Computed values

amorphous InGaZnO4 of low density (4.75 g/cm³), O atom (bonded to 1 In, 1 Ga and 2 Zn at 1.85 to 2.42 Å), defect-free, quenched sample 6 | r2SCAN with semicore states (remark: such values missed their lab check; a learned potential made the glass) | nuclear quadrupole coupling constant C_Q of ¹⁷O: 2.60 MHz
non-crystalline In–Ga–Zn oxide with [In]:[Ga]:[Zn] = 1:1:4, O atom (neighbours In at 2.05 Å (which has 4 O), In at 2.25 Å (6 O), In at 2.27 Å (6 O), Zn at 2.28 Å (4 O); 1.96 Å from the defect) at an O vacancy (charge +2; the missing O was bonded to 1 In and 3 Zn; nearest metals Zn at 1.9 Å, Zn at 2.1 Å, In at 2.2 Å, Zn at 2.5 Å and Zn at 3.6 Å), 1 eV broadening, energy scale calibrated to ZnO's measured peak | r2SCAN with half a core hole (remark: such values missed their lab check; a learned potential made the glass) | rising-edge energy at 0.25 Mb in the O K-edge absorption spectrum: 530.83 eV | centre of gravity of the oxygen K-edge X-ray absorption spectrum over 528–548 eV: 537.80 eV | 1st peak energy in O K-XANES (of 3 peaks): 533.0 eV | energy position of oxygen K-edge XANES peak 2 of 3: 534.4 eV | photon energy at the 3rd of 3 O K-edge absorption maxima: 537.4 eV
HF attack on a SiH3-GeH3 cluster representing SiGe with Si–Ge bond rupture in aqueous medium, 3 further explicit waters, etchant at 1 mol/L, an alternative to the lowest path found, associative path | PBE0-D3(BJ)/SMD//B3LYP-D4 (remark: this method missed its lab check; rough, as a constrained structure stands in for a saddle; ωB97M-V's barriers for Ge and SiGe are far above those from measured etch rates) | Gibbs energy of activation at 25 °C taken as the largest increase from the reactants or any preceding minimum: 93.4 kJ mol⁻¹
beta-Ga2O3, nitrogen-on-oxygen substitution, on the O site with 3 Ga neighbours at a mean 1.87 Å, net spin 1 μB at charge 0 and 0 μB at charge -1, in a metastable form at charge -1 | HSE06 (remark: such values missed their lab check) | ΔE_rel at q = 0, initial geometry q = -1: 1.09 eV | Huang–Rhys factor S for relaxation in charge state 0 from the geometry of charge state -1: 23 | effective phonon energy ħΩ in charge state 0, along the 0/-1 configuration coordinate: 41 meV | ΔE_rel at q = -1, initial geometry q = 0: 1.12 eV | Huang–Rhys factor S for relaxation in charge state -1 from the geometry of charge state 0: 23 | effective phonon energy ħΩ in charge state -1, along the 0/-1 configuration coordinate: 43 meV
gas-phase reaction TaBr5 + HF → TaFBr4 + HBr | r2SCAN-D4//PBE0-D3(BJ) | ΔH_298K for the reaction: -38.4 kJ mol⁻¹
non-crystalline In–Ga–Zn oxide with [In]:[Ga]:[Zn] = 3:1:1, O atom (neighbours Ga at 1.92 Å (which has 4 O), Zn at 1.99 Å (4 O), In at 2.15 Å (5 O), In at 2.48 Å (6 O); 2.55 Å from the defect) at an O vacancy (charge 0; the missing O was bonded to 2 In, 1 Ga and 1 Zn; nearest metals In at 1.4 Å, Ga at 1.7 Å, Zn at 2.5 Å, In at 2.5 Å and In at 3.7 Å) | LAK on r2SCAN geometries (remark: such values missed their lab check; a learned potential made the glass) | nuclear quadrupole coupling constant C_Q of ¹⁷O: 2.61 MHz | η (EFG): 0.67
Pt_2 on clean AlN(10-10), lowest form found, unreacted with the surface | PBEsol (remark: the same calculation in r2SCAN+rVV10 missed its lab check; the program warned about an electronic state) | E_bind per atom, free-atom reference (positive = stable): 4.74 eV
alpha-Al2O3 (space group R-3c), interstitial O next to interstitial O, in its lowest form at each charge | HSE06 (remark: not checked against measurements) | transition level ε(+1/0) measured from the VBM: 1.41 eV | pressure coefficient of the (+1/0) transition level relative to the valence band maximum: 31 meV/GPa | pressure coefficient of the (+1/0) transition level relative to the conduction band, as depth below the CBM: 21 meV/GPa
HfZrO4 (space group Pc), defect pair of a missing oxygen atom and a fluorine-on-oxygen substitution, polar orthorhombic phase, Hf and Zr in alternate (001) planes, charge +1, on the O site with 2 Hf at 2.12 to 2.24 Å and 2 Zr at 2.15 to 2.26 Å and the O site with 2 Hf at 2.04 to 2.13 Å and 1 Zr at 2.17 Å, atom: O with 2 Hf at 2.11 to 2.15 Å and 2 Zr at 2.18 to 2.23 Å, 2.7 Å from the defect | r²SCAN | ground-state Bader charge of O: -1.34 e | Bader charge difference Δq of O (defective minus pristine crystal): 0.00 e
the aqueous half-reaction [Cu(C3H4N2)(H2O)4]²⁺ + e⁻ ⇌ [Cu(C3H4N2)(H2O)2]⁺ + 2 H2O, ligand, in any protonation state: imidazole | ωB97M-V/SMD//B3LYP-D4 with no outer waters and a literature proton hydration energy (remark: this method missed its lab check; the method's mean absolute error on like measurements is 0.49 V) | standard reduction potential vs. SHE: 0.83 V
2H-WSe2 (space group P63/mmc), aluminum in an interstitial position | r2SCAN+rVV10 with HSE06 band edges (remark: a lower state may be missing) | transition level ε(+2/+1) measured from the VBM: 0.37 eV | transition level ε(+2/+1) measured down from the CBM: 1.14 eV
gas-phase reaction SO2Cl2 → SOCl2 + O | a collision-limit estimate on r2SCAN-D4//PBE0-D3(BJ) (remark: not checked against measurements) | common logarithm of an upper bound on the high-pressure-limit rate constant in s⁻¹ at 200 °C: -26.0 | common logarithm of an upper bound on the high-pressure-limit rate constant in s⁻¹ at 300 °C: -18.3 | common logarithm of an upper bound on the high-pressure-limit rate constant in s⁻¹ at 400 °C: -12.9
amorphous In-Ga-Zn oxide (In:Ga:Zn = 2:3:1), Ga atom (bonded to 5 O at 1.86 to 2.12 Å), defect-free, quenched sample 1 | r2SCAN with semicore states (remark: such values missed their lab check; a learned potential made the glass) | quadrupole interaction constant C_Q of the ⁷¹Ga nucleus: 9.9 MHz
bare C54-TiSi2(001), F atom (bonded to C, and to Ti of the surface; F-C 1.33 Å, F-surface Ti 2.41 Å) of intact adsorbed hexafluorobutadiene, coverage 0.64 per nm² | PBEsol ΔSCF on r2SCAN+rVV10 geometries (remark: its lab check passed, but had no case like this; the thin slab distorts; the surface is metastable, as it has a lower form; at best metastable, as a reacted form is lower) | Fermi-referenced F 1s XPS binding energy calibrated to a single measured peak: 689.01 eV
Ni(acac)2 adsorbed on Al/Ni-terminated NiAl(110) precovered with 7.3 CH3 per nm², 1.64 nm² cell, acac: acetylacetonate | rev-vdW-DF2 (remark: this method missed its lab check on clean surfaces) | E_ad (negative = bound): -0.89 eV
gaseous RhH(PF3)4, name: hydridotetrakis(trifluorophosphine)rhodium | ωB97M-V//ωB97X-D3(BJ) | r.m.s. radius of the attached electron's orbital in the geometry-optimised anion: 2.2 Å
one Ne atom on free-standing pristine hexagonal bilayer SiO2 | RPBE-D3(0) on r2SCAN+rVV10 geometries (remark: r2SCAN+rVV10 missed its lab check on the few such cases measured) | E_ads (physisorption, negative = bound): -0.036 eV | E_ads at the in-pore minimum (free-gas reference, negative if exothermic): -0.027 eV
the gas-phase dissociation IrCl3(OH) → IrCl3 + OH | r2SCAN-D4//ωB97X-D3(BJ) (remark: not checked against measurements) | ΔE_diss(0 K): 2.82 eV
*CH3C(CH3)OH → *CH3C(CH2)OH + *H over Ru(0001) | rev-vdW-DF2 | stretched C-H bond length in the TS geometry (bond breaking): 1.54 Å | TS imaginary mode frequency with a frozen slab (absolute value): 936 cm-1 | q_Bader(ads) at the TS: -0.27 e | ΔE_ZPE‡ for the forward reaction: -0.14 eV
3C-SiC (F-43m) containing 1.5×10²¹ cm⁻³ of substitutional B_C (3.12% of the C sublattice), periodic array of neutral dopants, at the undoped r2SCAN lattice, no spin-orbit coupling | TASK on r2SCAN geometries (remark: not checked against measurements; its carriers are neither clearly free nor bound) | doping-induced shift of the lowest level of the split conduction band edge (minority spin): 0.060 eV | spectral weight carried by the lowest level split from the bottom of the conduction band, for minority spin: 67 % | ΔE_CBM (doped − undoped, 2nd-lowest sublevel, minority spin): 0.103 eV | share of the conduction-band-edge spectral weight in its second-lowest split component (minority spin): 33 %
the aqueous cleavage of the Si-Si bond of Si(SiH3)2(OH)-SiH3 (a cluster model of silicon) by water, 2 further explicit waters, in pure water, direct path with no adduct | DLPNO-CCSD(T)/CBS//B3LYP-D4 plus ωB97M-V/SMD solvation (remark: this method missed its lab check; the change with temperature is unreliable) | log10 of the pseudo-first-order Eyring rate constant per bond in s⁻¹ at 80 °C in pure water: -8.9 | log10 of the pseudo-first-order Eyring rate constant per bond in s⁻¹ at 160 °C in pure water: -6.6
an extra In atom in amorphous SiO2 of ordinary density, built by bond switching, charge 0, mean over cells' lowest sites | r²SCAN (remark: not checked against measurements; the glass is a bond-switching model) | solution energy with respect to elemental bulk In: 2.12 eV | solution energy relative to a free In atom: -0.28 eV
a-SiO2 with a surface OH coverage of 4.1 per nm², reaction [C2H3O2]* + Ru(dmpd)2 → dmpd* + [C2H3O2]Ru(dmpd) (Ru(dmpd)2 = bis(2,4-dimethylpentadienyl)ruthenium) at a full inhibitor layer of acetic acid (bound by AcOH + OH* → C2H3O2* + H2O; 3.4 per nm²), 1.45 nm² cell | r2SCAN+rVV10 (remark: not checked against measurements; a higher saddle may lie on the way; from a constrained structure, not a true saddle; one patch of a glass that a learned potential made; the slab has a lower form) | saddle-point energy relative to the isolated reactants: 2.76 eV | reaction barrier from the adsorbed state: 3.54 eV
a stack of WS2, MoS2 and WS2 (bottom to top) in AbA BcB CaC stacking, sites lettered from the bottom, anions in capitals, strained to a common lattice | HSE06-D3(BJ) on r2SCAN+rVV10 geometries (remark: not checked against measurements) | electrostatic potential step Δφ across the slab (vacuum above minus below): -98.4 mV | 2D electric polarization along the upward surface normal: -0.871 pC/m
fluorine-doped silicate glass (SiOF) with 7 at% F (Si36F8O68 supercell), one HF molecule, at one cell's lowest site, centred 2.54 Å from the nearest atom of the undisturbed glass, closest contact H to F 1.69 Å, at rest | r2SCAN+rVV10 (remark: the glass is a bond-switching model) | atoms-in-molecules (AIM) net molecular charge: -0.01 e | separation of the bonded atoms in the molecule: 0.942 Å | maximum host-atom displacement: 0.15 Å | E_strain (glass): 0.06 eV
*CH3NH2 → *CH3NH + *H on NbSi2(10-12) (Si-terminated) | harmonic transition-state theory on rev-vdW-DF2 (remark: this method missed its lab check on barriers) | base-10 logarithm of the per-site reverse rate constant in s⁻¹ at 300 °C and unit coverages: -1.9 | log10 of the reaction probability per gas-surface collision at 300 °C: -2.1
(OH)_Se defect in isolated 1L 1T-PtSe2 | r2SCAN+rVV10 (remark: such values missed their lab check) | transition level ε(+1/0) measured from the VBM: 0.75 eV | transition level ε(+1/0) measured down from the CBM: 0.82 eV | (+1/0) charge transition level relative to the vacuum level: -5.20 eV | transition level ε(0/-1) measured from the VBM: 1.41 eV | transition level ε(0/-1) measured down from the CBM: 0.16 eV | (0/-1) charge transition level relative to the vacuum level: -4.54 eV
wurtzite AlN containing 16.7 at.% indium relative to total cations, (0001) film at +2% biaxial strain, one quasi-random Al40In8N48 cell, single domain | r2SCAN+rVV10 (remark: not checked against measurements) | piezoelectric coefficient e33: 1.74 C/m2 | piezoelectric coefficient e31: -0.48 C/m2 | piezoelectric coefficient e15: -0.23 C/m2 | e31,f: -1.06 C/m2
titanium substituting for molybdenum next to one hydrogen adatom in free-standing monolayer 2H-MoSe2 | rev-vdW-DF2 (remark: the same atoms are lower as another defect; not checked against measurements) | pairing energy (positive means attraction) for neutral pair from neutral constituents: 1.34 eV
the Rh adatom on Rh/Si-terminated MnP-type RhSi(010), ideal cut | r2SCAN + transition-state theory with r2SCAN vibrations (remark: this method missed its lab check on pure metals' adatoms; a lower path may exist) | log10 of the single-defect diffusivity transverse to [100] in cm² s⁻¹ at 300 °C: -21.5 | log10 of the surface diffusion coefficient for mass transport times layer thickness, δD_s in cm³/s, at 100 °C across [100] for the stoichiometric crystal: -45.8 | log10 of the surface diffusion coefficient for mass transport times layer thickness, δD_s in cm³/s, at 300 °C across [100] for the stoichiometric crystal: -32.7 | log10 of the surface diffusion coefficient for mass transport times layer thickness, δD_s in cm³/s, at 400 °C across [100] for the stoichiometric crystal: -29.1
Si dangling bond bonded to two Si atoms and one Ge atom near the interface of a HfO2/SiO2 gate stack on strained Si0.75Ge0.25(001), Si0.75Ge0.25 at the in-plane lattice constant of Si, 0.4 Å into the Si0.75Ge0.25 from interface 1, the upper (001) face of Si0.75Ge0.25 against SiO2, total charge 0, reaction: among the atoms of Si• + HF, a step that breaks Ge-Si, Hf-F and O-H and forms Si-F and Si-H | HISS (remark: one path at one site in one model; not checked against measurements) | E_IS relative to neutral DB + HF(g): -1.90 eV | FS energy referenced to the separated reactants, neutral dangling bond and gas-phase HF: -0.90 eV | reaction energy for infinitely separated reactants and products: 0.16 eV
N on O's site in amorphous In-Ga oxide (In:Ga = 1:1), at an O site originally bonded to Ga at 1.98 Å, Ga at 2.04 Å, In at 2.16 Å, In at 2.54 Å | HSE06 (remark: a learned potential made the glass; not checked against measurements, and a related check on crystals missed; one site in one model) | transition level ε(+1/-1) measured from the VBM: 1.75 eV